the magnesium lead tin telluride MgPb2SnTe4 in P2/m was studied in DFT (r2SCAN), where its ΔHf equals -0.55 eV/atom. CsGeSbBr6 in P312 was studied in PET-OMAD-S (machine-learned potential), where its mean atomic volume equals 39.9 Å3/atom. Mn6Bi3SeS2 in C2/m was studied in DFT (LDA), where its net magnetic moment μ equals 2.12 Bohr magnetons per atom. Cs3Ta2BiO9 in P-3m1 was studied in hybrid DFT (HSE06), where its theoretical energy gap equals 1.97 eV. Within PET-OMAD-S (machine-learned potential), Zn3Pb3Se5Te in P3m1 (remark: without LO-TO splitting) is found to have a highest Γ-point phonon frequency of 214 1/cm. the Sr-Co-Ir-In compound Sr2CoIrIn4 in Amm2 was studied in PET-OMat-S (machine-learned potential), where its transverse acoustic velocity vT in polycrystalline form equals 1.741 km s⁻¹ and its Debye characteristic temperature from elastic data equals 199.2 K. the lithium sodium indium chloride Li2NaInCl6 in R3 (biaxial ε∥ = -0.8%, (10-10) plane) was studied in hybrid DFT (HSE06), where its theoretical energy gap equals 5.15 eV. Within DFT (r2SCAN), CaZn3S2Se2 in Amm2 is found to have a frequency of the lowest Γ-point optical mode (negative values denote imaginary frequencies) of -54.17 1/cm, a mean electronic dielectric constant ε∞ of 5.732 and an orientationally averaged refractive index in the long-wavelength limit of 2.394.